Calculations on zb-Al0.75Sc0.25N:Mg,Hf with Mg on 2.08% and Hf on 2.08% of cation sites (unstressed, disorder represented by a single Al34Sc12HfMgN48 quasirandom cell) with HSE06 on r²SCAN+rVV10 geometries (remark: not checked against measurements) yield a VBO vs. wurtzite phase, anion-site alignment of 0.04 eV and a CBO with respect to the wurtzite phase (anion-aligned, positive if higher than in wurtzite) of -0.95 eV.